[ωB97X-D3(BJ)] transition state of the gas-phase protolysis Ti(N(CH3)2)4 + (CH3)3CNH2 → Ti((CH3)3CNH)(N(CH3)2)3 + HN(CH3)2, singlet path: breaking titanium–nitrogen bond distance = 2.18 angstrom, Mayer bond order of the scissile titanium–nitrogen bond = 0.55, breaking hydrogen–nitrogen bond distance = 1.32 angstrom, Mayer bond order of the scissile hydrogen–nitrogen bond = 0.41, r_Ti–N (forming bond) = 2.21 angstrom, Mayer's bond order for the nascent titanium-nitrogen bond = 0.54
[ωB97X-D3(BJ)] the gas-phase reaction Ti(N(CH3)2)4 + cyclo[NHSiH2NHSiH2] → Ti(NHSiH2NHSiH2N(CH3)2)(N(CH3)2)3, second reactant: a molecular model of a silazane ring of two Si; surface modeled: silicon nitride: Ti–N interatomic distance for the bond that reacts in the first reactant = 1.90 angstrom, Mayer bond index for the Ti-N bond that reacts in the first reactant = 0.96, Hirshfeld stockholder charge of the first reactant's titanium atom = 0.51 e
[ωB97X-D3(BJ)] transition state of the gas-phase protolysis Ti(N(CH3)2)3Cp + HCOOH → Ti(N(CH3)2)2(HCOO)Cp + HN(CH3)2, singlet path, step 2 of 2: length of the Ti–N bond that is cleaved in the reaction = 2.16 angstrom, Mayer bond index of the Ti-N bond that the reaction cleaves = 0.56, length of the H–O bond that is cleaved in the reaction = 1.68 angstrom, Mayer bond index of the H-O bond that the reaction cleaves = 0.26, r(Ti–O) for the bond made in the reaction = 3.12 angstrom, MBO of the Ti–O bond that forms in the reaction = 0.11
[ωB97X-D3(BJ)] intermediate of the gas-phase ligand exchange Ti(N(CH3)2)4 + SiH2I2 → Ti(N(CH3)2)3I + SiH2IN(CH3)2, singlet, with both the old and the new bonds: length of the Ti–N bond that is cleaved in the reaction = 2.14 angstrom, Mayer bond index of the Ti-N bond that the reaction cleaves = 0.49, length of the Si–I bond that is cleaved in the reaction = 2.50 angstrom, Mayer bond index of the Si-I bond that the reaction cleaves = 0.91, r(Ti–I) for the bond made in the reaction = 3.01 angstrom, MBO of the Ti–I bond that forms in the reaction = 0.40